Calculated properties

Task: estimate the r2SCAN ΔSCF on r2SCAN+rVV10 geometries result for a C atom (bonded to 3 H and Al) of intact adsorbed AlMeCl2 on bare NiSi(010), in the setting Pnma, whose b is the shortest axis (coverage 0.89 per nm²) (remark: its lab check passed, but had no case like this; the thin slab distorts; the surface is metastable, as it has a lower form; at best metastable, as a reacted form is lower; a charge-transfer final state, so the main line may lie higher).
Answer: BE(C 1s) relative to the Fermi edge with single-line experimental calibration 283.54 eV

Task: estimate the LAK on r2SCAN geometries result for an O atom (bonded to 3 Ga; 3.11 Å from the defect) at interstitial H (charge -1; as a hydroxyl; nearest metals Zn at 2.3 Å, Ga at 2.4 Å, Ga at 2.5 Å, Zn at 2.6 Å and Ga at 3.3 Å) in amorphous Ga-Zn oxide (Ga:Zn = 2:1) (remark: such values missed their lab check; a learned potential made the glass; it may ionize in a larger cell; metals trap two of the electrons).
Answer: nuclear quadrupole coupling constant C_Q of ¹⁷O 5.17 MHz